DFT results

With PBEsol+SOC, we obtain for CrAu3 (space group I4/mmm) a net magnetic moment of 0.00 μB/atom.
With r2SCAN+rVV10, we obtain for Al2Rh4FeMg (space group P4/mmm) a net magnetic moment of 0.56 μB/atom.